First-principles data

With r2SCAN molecular dynamics, we obtain for a PKA on the Al sublattice of cubic aluminum antimonide (F-43m) (one simulation of a primary knock-on atom with 4 bonds to antimony, 0 K cell of 144 atoms, launched with 14.3 eV roughly 3° off [100] and 53° from head-on toward a bonded neighbor, launch line passing 2.0 Å from the antimony atom 4.7 Å ahead) a displacement of the primary knock-on atom from its lattice site at 36.54 fs of 3.13 Å, a displacement of the primary knock-on atom from its lattice site at 53.52 fs of 4.21 Å, a displacement of the primary knock-on atom from its lattice site at 83.16 fs of 4.47 Å, a displacement of the primary knock-on atom from its lattice site at 119.83 fs of 4.27 Å, a displacement of the primary knock-on atom from its lattice site at 183.13 fs of 3.93 Å and a displacement of the primary knock-on atom from its lattice site at 270.79 fs of 4.37 Å.